{"compound": "Mg3ZnSi4N8", "space_group": "P1", "method": "PBEsol", "heat of formation [eV/atom]": -1.18}
{"compound": "Ti3CN2", "space_group": "#164", "method": "MACE-MPA-0 (machine-learned potential)", "heat of formation [eV/atom]": -1.51}